Simulation summary

r2SCAN+rVV10 run on bare Ir(111), surface Ir atom (bonded to 9 Ir, and to N of the adsorbate; 0.1 Å above the adsorbate-free surface's top heavy atom) beside intact adsorbed N2O, coverage 0.98 per nm² (remark: at best metastable, as a reacted form is lower) finished: d_min(Ir–Ir) = 2.71 Å, longest Ir–Ir bond length = 2.76 Å, Ir(surface)-N(adsorbate) bond distance = 1.98 Å